DFT results

According to PBEsol on HSE06 geometries, $\mathrm{O_{C}}$-$\mathrm{v_{C}}$ in zinc-blende SiC (3C polytype, charge +1, spin 1/2, about Cs symmetry, nucleus: Si with 4 C at 1.88 to 1.91 Å, 3.06 Å from the atom with the most spin, mean of 2 alike) has a net spin on the atom (in its Voronoi cell) of 0.009 electrons.

According to HSE06, $\mathrm{Ga_{Si}}$-$\mathrm{v_{Si}}$ in diamond cubic Si (charge -1, spin 1, about C3v symmetry, nucleus: Ga with 3 Si at 2.39 Å, part of the defect, 3.73 Å from the atom with the most spin) has a net spin on the atom (in its Voronoi cell) of -0.013 electrons, a net s spin on the atom (in its PAW sphere) of -0.002 electrons, a net p spin on the atom (in its PAW sphere) of -0.012 electrons and a net d spin on the atom (in its PAW sphere) of 0.007 electrons.

At the r²SCAN on HSE06 geometries level, C on O's site in HfO2 in Pca21 (charge -1, spin 1/2, on the O site with 4 Hf at a mean 2.18 Å, about C1 symmetry, nucleus: Hf with 6 O at 2.05 to 2.26 Å and 1 C at 2.13 Å, 2.13 Å from the atom with the most spin) (remark: the electron may be partly the host's own) shows a net spin on the atom (in its Voronoi cell) of 0.002 electrons.

At the DD-PBE0 on HSE06 geometries level, the $\mathrm{C_{i}}$ defect in beta-Si$_{3}$N$_{4}$ (charge +1, spin 1/2, about C1 symmetry, nucleus: Si with 4 N at 1.70 to 1.74 Å, 2.42 Å from the atom with the most spin) shows a net spin on the atom (in its Voronoi cell) of 0.024 electrons.